formula; case; theory; remark; result
gas-phase reaction HfI3 → HfI2 + I; -; PBE0-D3(BJ); not checked against measurements; "enthalpy of bond dissociation at 298 K 358.7 kJ mol⁻¹; entropy of reaction, ΔS_rxn (T = 298 K, P = 1 bar) 113 J/(mol K)"
gas-phase reaction W(CO)5(SMe2) → W(CO)5 + Me2S; -; ωB97M(2)//PBE0-D3(BJ); this method missed its lab check; enthalpy of bond dissociation at 298 K 166.9 kJ mol⁻¹
the gas-phase reaction GaEt3(CO) → GaEt3 + CO; -; ωB97M-V//PBE0-D3(BJ); this method missed its lab check; "enthalpy of bond dissociation at 298 K 17.8 kJ mol⁻¹; ΔG_rxn at 298 K and 1 bar -20 kJ mol⁻¹; ΔG_rxn at 500 K and 1 bar -48 kJ mol⁻¹; ΔG_rxn at 700 K and 1 bar -76 kJ mol⁻¹"
gas-phase reaction Sb(OiPr)3 → Sb(OiPr)2 + OiPr; -; CCSD(T)//PBE0-D3(BJ); not checked against measurements; enthalpy of bond dissociation at 298 K 334.0 kJ mol⁻¹
the gas-phase reaction Hf(NHMe)4 → Hf(NHMe)3 + NHMe; -; ωB97M(2)//PBE0-D3(BJ); not checked against measurements; enthalpy of bond dissociation at 298 K 412.8 kJ mol⁻¹
the gas-phase reaction Ga(NHMe)3 → Ga(NHMe)2 + NHMe; -; r²SCAN-D4//PBE0-D3(BJ); not checked against measurements; enthalpy of bond dissociation at 298 K 308.9 kJ mol⁻¹
gas-phase reaction PtI4 → PtI3 + I; -; ωB97M(2)//PBE0-D3(BJ); "not checked against measurements; the program warned about an electronic state; a species has a lower, rearranged form"; enthalpy of bond dissociation at 298 K 124.8 kJ mol⁻¹
gas-phase reaction SiMe3(NEtMe) → SiMe3 + NEtMe; -; r²SCAN-D4//PBE0-D3(BJ); not checked against measurements; enthalpy of bond dissociation at 298 K 357.3 kJ mol⁻¹
the gas-phase reaction SnMe3(OCH2CF3) → SnMe3 + OCH2CF3; -; ωB97M-V//PBE0-D3(BJ) in PySCF; not checked against measurements; enthalpy of bond dissociation at 298 K 363.4 kJ mol⁻¹
the gas-phase reaction Ti(OH)3 → Ti(OH)2 + OH; -; ωB97M(2)//PBE0-D3(BJ); not checked against measurements; enthalpy of bond dissociation at 298 K 494.8 kJ mol⁻¹
gas-phase reaction Si(CH2tBu)F3 → SiF3 + CH2tBu; -; PBE0-D3(BJ); -; "enthalpy of bond dissociation at 298 K 396.8 kJ mol⁻¹; entropy of reaction, ΔS_rxn (T = 298 K, P = 1 bar) 193 J/(mol K)"
gas-phase reaction TiCl(OH)3 → TiCl(OH)2 + OH; -; ωB97M-V//PBE0-D3(BJ); not checked against measurements; "enthalpy of bond dissociation at 298 K 417.8 kJ mol⁻¹; ΔG_rxn at 298 K and 1 bar 368 kJ mol⁻¹; ΔG_rxn at 500 K and 1 bar 335 kJ mol⁻¹; ΔG_rxn at 700 K and 1 bar 302 kJ mol⁻¹"
gas-phase reaction Ir(Me-amd)(CO)2 → Ir(CO)2 + Me-amd; Me-amd: N,N'-dimethylacetamidinato; ωB97M-V//PBE0-D3(BJ); "not checked against measurements; unsure, as CCSD(T) disagrees; spin-orbit coupling is treated only roughly"; "enthalpy of bond dissociation at 298 K 396.8 kJ mol⁻¹; ΔG_rxn at 298 K and 1 bar 344 kJ mol⁻¹; ΔG_rxn at 500 K and 1 bar 305 kJ mol⁻¹; ΔG_rxn at 700 K and 1 bar 267 kJ mol⁻¹"
gas-phase reaction LaCl2(NHtBu) → LaCl2 + NHtBu; -; r²SCAN-D4//PBE0-D3(BJ); not checked against measurements; enthalpy of bond dissociation at 298 K 375.0 kJ mol⁻¹
gas-phase reaction W(C6H6)2 → W(C6H6) + C6H6; -; CCSD(T)//PBE0-D3(BJ); "not checked against measurements; a ground state's spin is unsure"; enthalpy of bond dissociation at 298 K 402.1 kJ mol⁻¹
the gas-phase reaction GeMe3I → GeMe3 + I; -; CCSD(T)//PBE0-D3(BJ); -; enthalpy of bond dissociation at 298 K 309.6 kJ mol⁻¹
the gas-phase reaction P(NEtMe)3 → P(NEtMe)2 + NEtMe; -; ωB97M-V//PBE0-D3(BJ); not checked against measurements; "enthalpy of bond dissociation at 298 K 289.3 kJ mol⁻¹; ΔG_rxn at 298 K and 1 bar 224 kJ mol⁻¹; ΔG_rxn at 500 K and 1 bar 179 kJ mol⁻¹; ΔG_rxn at 700 K and 1 bar 135 kJ mol⁻¹"
gas-phase reaction SiMe3(Me-amd) → SiMe3 + Me-amd; Me-amd: N,N'-dimethylacetamidinato; PBE0-D3(BJ); not checked against measurements; "enthalpy of bond dissociation at 298 K 377.1 kJ mol⁻¹; entropy of reaction, ΔS_rxn (T = 298 K, P = 1 bar) 192 J/(mol K)"
gas-phase reaction Zn(SiH3)Cl → Zn(SiH3) + Cl; -; CCSD(T)//PBE0-D3(BJ); -; enthalpy of bond dissociation at 298 K 452.7 kJ mol⁻¹
the gas-phase reaction AlH3(NMe3) → AlH2(NMe3) + H; -; r²SCAN-D4//PBE0-D3(BJ); not checked against measurements; enthalpy of bond dissociation at 298 K 352.9 kJ mol⁻¹
gas-phase reaction Ti(NMe2)3(OiPr) → Ti(NMe2)2(OiPr) + NMe2; -; ωB97M-V//PBE0-D3(BJ); "not checked against measurements; unsure, as CCSD(T) disagrees"; "enthalpy of bond dissociation at 298 K 307.9 kJ mol⁻¹; ΔG_rxn at 298 K and 1 bar 248 kJ mol⁻¹; ΔG_rxn at 500 K and 1 bar 207 kJ mol⁻¹; ΔG_rxn at 700 K and 1 bar 166 kJ mol⁻¹"
gas-phase reaction BH2(OiPr) → BH2 + OiPr; -; CCSD(T)//PBE0-D3(BJ); not checked against measurements; enthalpy of bond dissociation at 298 K 594.7 kJ mol⁻¹
gas-phase reaction Ru(PhEt)(cod) → Ru(PhEt) + cod; PhEt: ethylbenzene, cod: 1,5-cyclooctadiene; ωB97M-V//PBE0-D3(BJ); "not checked against measurements; unsure, as CCSD(T) disagrees"; "enthalpy of bond dissociation at 298 K 349.9 kJ mol⁻¹; ΔG_rxn at 298 K and 1 bar 281 kJ mol⁻¹; ΔG_rxn at 500 K and 1 bar 233 kJ mol⁻¹; ΔG_rxn at 700 K and 1 bar 186 kJ mol⁻¹"
gas-phase reaction SiH3Ph → SiH3 + Ph; -; CCSD(T)//PBE0-D3(BJ); not checked against measurements; enthalpy of bond dissociation at 298 K 405.2 kJ mol⁻¹
gas-phase reaction BBr3(thf) → BBr3 + THF; thf: tetrahydrofuran; CCSD(T)//PBE0-D3(BJ); -; enthalpy of bond dissociation at 298 K 86.6 kJ mol⁻¹
the gas-phase reaction ZnMe(OiPr) → ZnMe + OiPr; -; PBE0-D3(BJ); not checked against measurements; "enthalpy of bond dissociation at 298 K 352.1 kJ mol⁻¹; entropy of reaction, ΔS_rxn (T = 298 K, P = 1 bar) 158 J/(mol K)"
gas-phase reaction SiMe2Cl2 → SiMeCl2 + Me; -; r²SCAN-D4//PBE0-D3(BJ); -; enthalpy of bond dissociation at 298 K 359.8 kJ mol⁻¹
gas-phase reaction GeMeCl3 → GeMeCl2 + Cl; -; ωB97M(2)//PBE0-D3(BJ); -; enthalpy of bond dissociation at 298 K 396.9 kJ mol⁻¹
the gas-phase reaction Si(OMe)3(SH) → Si(OMe)3 + SH; -; PBE0-D3(BJ); not checked against measurements; "enthalpy of bond dissociation at 298 K 397.2 kJ mol⁻¹; entropy of reaction, ΔS_rxn (T = 298 K, P = 1 bar) 155 J/(mol K)"
gas-phase reaction SiEt(OMe)3 → SiEt(OMe)2 + OMe; -; ωB97M(2)//PBE0-D3(BJ); not checked against measurements; enthalpy of bond dissociation at 298 K 511.4 kJ mol⁻¹
the gas-phase reaction RhCl3 → RhCl2 + Cl; -; ωB97M-V//PBE0-D3(BJ); "not checked against measurements; unsure, as CCSD(T) disagrees; a ground state's spin is unsure"; "enthalpy of bond dissociation at 298 K 190.3 kJ mol⁻¹; ΔG_rxn at 298 K and 1 bar 154 kJ mol⁻¹; ΔG_rxn at 500 K and 1 bar 129 kJ mol⁻¹; ΔG_rxn at 700 K and 1 bar 104 kJ mol⁻¹"
gas-phase reaction SnMe(NH2)3 → SnMe(NH2)2 + NH2; -; PBE0-D3(BJ); not checked against measurements; "enthalpy of bond dissociation at 298 K 297.1 kJ mol⁻¹; entropy of reaction, ΔS_rxn (T = 298 K, P = 1 bar) 168 J/(mol K)"